DFT results

Crystal, Space group, Method, Result
Mn4GaAl5, C2/m, GGA-PBEsol, longitudinal sound velocity vl (polycrystalline) 6.551 km/s; polycrystalline transverse sound velocity 3.812 km/s; Debye temperature from elastic constants 520.6 K
Sr2BiSbO4BrCl, "Pm, no. 6", MACE-MPA-0 (machine-learned potential), bulk modulus B 35 GPa